1. MgSnN2 [P3m1], +1.6% biaxial strain in the (11-20) plane: MACE-MPA-0 (machine-learned potential) energy relative to the unstrained cell 4.474 meV/atom, mean in-plane stress, positive in tension 3.094 GPa
2. Hg5Se4Te [I-4m2], +0.5% uniaxial strain along [100]: Stillinger-Weber (force field) energy relative to the unstrained cell 0.106 meV/atom, uniaxial stress, positive in tension 0.233 GPa
3. α-molybdenum monoboride, -2.4% isotropic strain within the (110) plane: PET-OMAD-S (machine-learned potential) energy relative to the unstrained cell 24.23 meV/atom, mean in-plane stress, positive in tension -16.87 GPa
4. Fe2CoNiB4 [Pm, no. 6], -1% isotropic strain within the (100) plane: MACE-MPA-0 (machine-learned potential) energy relative to the unstrained cell 2.147 meV/atom, mean in-plane stress, positive in tension -4.497 GPa
5. rock-salt sodium fluoride [Fm-3m, no. 225], +3% shear, axes [001] and [110]: PBE energy relative to the unstrained cell 0.977 meV/atom, shear stress 0.792 GPa
6. Sr2ZrSnO6 [I4/m, no. 87], +0.75% isotropic strain within the (001) plane: r2SCAN energy relative to the unstrained cell 1.224 meV/atom, mean in-plane stress, positive in tension 2.171 GPa
7. caesium hexafluorotitanate (Cs2TiF6) [P-3m1, no. 164], +0.75% isotropic strain within the (0001) plane: PBEsol energy relative to the unstrained cell 0.311 meV/atom, mean in-plane stress, positive in tension 0.377 GPa
8. CuMnSb [I-4m2, no. 119], uniaxial ε_[001] = +2%, ε_⊥ = 0: PET-OMat-S (machine-learned potential) energy relative to the unstrained cell 2.162 meV/atom, uniaxial stress, positive in tension 1.774 GPa
9. Ga4PAs2Sb [Pm, no. 6], -3.6% isotropic strain within the (001) plane: GFN1-xTB (tight binding) energy relative to the unstrained cell 23.72 meV/atom, mean in-plane stress, positive in tension -4.313 GPa
10. KHgSb [P63/mmc, no. 194], -3% axial strain in the [1-100] direction: PBEsol energy relative to the unstrained cell 4.818 meV/atom, uniaxial stress, positive in tension -1.574 GPa
11. CuPt-ordered InGaSb2, -1% isotropic strain within the (0001) plane: PET-OMat-S (machine-learned potential) energy relative to the unstrained cell 1.762 meV/atom, mean in-plane stress, positive in tension -0.869 GPa
12. TiZrCN [P4/mmm], +1.5% uniaxial strain along [100]: SevenNet-0 (machine-learned potential) energy relative to the unstrained cell 2.449 meV/atom, uniaxial stress, positive in tension 4.553 GPa
13. Na2LiNi3O6 [P-1], -4.5% biaxial strain in the (010) plane, other dimensions held: PET-OMat-S (machine-learned potential) energy relative to the unstrained cell 35.15 meV/atom, mean in-plane stress, positive in tension -14.42 GPa
14. gallium(III) arsenide (GaAs), -3% axial strain in the [001] direction: MS2 energy relative to the unstrained cell 5.155 meV/atom, uniaxial stress, positive in tension -2.312 GPa
15. BaCaAu2Si2 [Pmm2], -3% uniaxial strain along [001]: PET-OMAD-S (machine-learned potential) energy relative to the unstrained cell 5.877 meV/atom, uniaxial stress, positive in tension -2.744 GPa
16. GeScInSe4 [I-4m2], -1% uniaxial strain along [001]: MACE-MPA-0 (machine-learned potential) energy relative to the unstrained cell 0.698 meV/atom, uniaxial stress, positive in tension -0.930 GPa
17. BaPbZr2O6 [Pmm2, no. 25], uniaxial ε_[001] = +3%, ε_⊥ = 0: MACE-MPA-0 (machine-learned potential) energy relative to the unstrained cell 6.918 meV/atom, uniaxial stress, positive in tension 4.210 GPa
18. Fe4Ni [Fmmm], +2% biaxial strain in the (001) plane: EAM (force field) energy relative to the unstrained cell 8.483 meV/atom, mean in-plane stress, positive in tension 5.573 GPa
19. SiSn [Imm2], +1.2% biaxial strain in the (001) plane: GFN1-xTB (tight binding) energy relative to the unstrained cell 1.882 meV/atom, mean in-plane stress, positive in tension 0.923 GPa
20. MgZnO2 [Cm, no. 8], uniaxial ε_[010] = +2.4%, ε_⊥ = 0: PBEsol energy relative to the unstrained cell 4.185 meV/atom, uniaxial stress, positive in tension 4.963 GPa
21. WMo2 [Fmmm], +2% uniaxial strain along [010]: EAM (force field) energy relative to the unstrained cell 6.653 meV/atom, uniaxial stress, positive in tension 6.784 GPa
22. α2-Ti3Ga, +1.5% biaxial strain in (0001), no Poisson relaxation: PET-OMat-S (machine-learned potential) energy relative to the unstrained cell 5.233 meV/atom, mean in-plane stress, positive in tension 3.577 GPa
23. Ag3In [P-3m1, no. 164], +1.2% isotropic strain within the (0001) plane: PET-OMat-S (machine-learned potential) energy relative to the unstrained cell 2.470 meV/atom, mean in-plane stress, positive in tension 1.601 GPa
24. Ba2TiSnO6 [P4/mmm], -3% biaxial strain in the (001) plane: PET-OMAD-S (machine-learned potential) energy relative to the unstrained cell 26.25 meV/atom, mean in-plane stress, positive in tension -11.24 GPa